Calculated properties

r2SCAN run on MoCr5AlGa [P-4m2, tetragonal], 2 + 2 superlattice finished: mean atomic volume = 12 A^3/atom
r2SCAN run on MnIr5 [Cmmm, orthorhombic] finished: net spin moment = 0.3 μ_B/atom
r2SCAN+rVV10 run on SnAt2, freestanding sheet, two layers, turned 180°, At over Sn finished: a-axis lattice constant = 4.533 angstrom, average nearest-neighbour interatomic distance = 3.263 angstrom, vertical distance between the top and bottom atoms = 11.14 angstrom, spacing d between monolayer centers in the bilayer = 7.243 angstrom
r2SCAN-L run on VWBC [Pmn21], 1 + 1 superlattice (remark: doubtful: it includes the strain energy of another functional's geometry) finished: ΔHf = -0.1 eV per atom
SOGGA run on SrNiPtGe [P2/m, monoclinic], 1 + 1 superlattice finished: calculated band gap Eg = 0.0 eV
HSE03 run on NbS2H, freestanding sheet, two layers, parallel, S over S finished: E_vac − E_VBM = 6.8 eV
r2SCAN run on Ag6InSn [Cmmm, orthorhombic], 1 + 1 superlattice finished: average distance d_avg from Sn to the 12 nearest atoms = 2.979 angstrom
PBEsol run on La2CoNi [P-3m1, trigonal], 3 + 3 superlattice (remark: doubtful) finished: DOS within ~0.4 eV of EF = 0.943 states/eV per atom
r2SCAN run on indium(II) telluride (InTe) [P63/mmc, hexagonal] finished: DOS within ~0.4 eV of EF = 0.310 states/eV per atom
r2SCAN run on ZrCuSiP [P4/nmm, tetragonal] finished: calculated band gap Eg = 0.0 eV
r2SCAN+rVV10 run on ordered SnSe0.5S0.5 [P-1, triclinic], 4 + 4 superlattice finished: average distance d_avg from Se to the 5 nearest atoms = 2.988 angstrom
HSE06 run on PdSn [Pnma] finished: ΔHf = -0.7 eV per atom
HSEsol run on η-diiron carbide finished: DOS within ~0.4 eV of EF = 0.323 states/eV per atom, spin polarisation of the electronic states near the Fermi level = -12.15 %, largest atomic spin magnetic moment = 2.275 μB
GFN1-xTB (tight binding) run on ZrMoSe4 [Cm, monoclinic] finished: calculated band gap Eg = 0.0 eV
r2SCAN run on La2Lu2SiGeO [P4/mmm, tetragonal], 2 + 2 superlattice finished: D_calc = 7.607 g cm⁻³, average nearest-neighbour interatomic distance = 2.634 angstrom, a-axis lattice constant = 4.478 angstrom, lattice parameter c = 16.21 angstrom, average distance d_avg from Ge to the 9 nearest atoms = 3.161 angstrom, average distance d_avg from Si to the 9 nearest atoms = 3.149 angstrom
rev-vdW-DF2 run on ZrMnCoPb [F-43m, cubic] (remark: not the ground state) finished: DOS within ~0.4 eV of EF = 1.168 states/eV per atom, spin polarisation of the electronic states near the Fermi level = -54.09 %, largest atomic spin magnetic moment = 2.942 μB